Computed values

Formula  Space group  Functional  Result
Ba$_{3}$FeWN$_{5}$  Pnma, No. 62  DFT (r2SCAN)  largest atomic moment 3.09 μB; magnetisation 0.00 T; lead of parallel spins over the best other order -600 meV per magnetic atom
Fe$_{3}$Ga$_{5}$O$_{12}$  P2$_{1}$, No. 4  hybrid DFT (HSE06)  computed band gap 4.06 eV